First-principles data

Formula, Space group, Case, Method, Result
TiPt₄Se₁₀, P-3m1, -, r2SCAN+D3(BJ), DOS near EF (about ±0.4 eV) 0.220 states/eV per atom
Fe₅Al₃, Cmmm, -, MS-PBEl, magnetic moment 0.14 μB/atom
Sc2PdAg, P4/mmm, "(110) surface, 11.7 Å film", DFT-LDA, electron work function 3.75 eV
TaIr, Pmma, "Sc_{Ta} center (site 2 of 2), substituted fraction x = 1/12", HSE06 hybrid DFT, ΔE_sub -0.24 eV
SrLaIr, P3m1, "Ce_{La} center, substituted fraction x = 1/9", mBEEF, DOS near EF (about ±0.4 eV) 0.923 states/eV per atom
PdNi₂Al₃, P4/mmm, -, PET-OMat-S (machine-learned potential), enthalpy of formation -0.72 eV atom⁻¹
Ir4Cu, I4/m, -, r2SCAN+SOC, DOS near EF (about ±0.4 eV) 0.894 states/eV per atom
Au₄CuInSn₆, R3, "V_{Sn}⁰ center (site 1 of 2), 24 atoms per supercell, pure elements as reference", r2SCAN meta-GGA, ΔEf 0.11 eV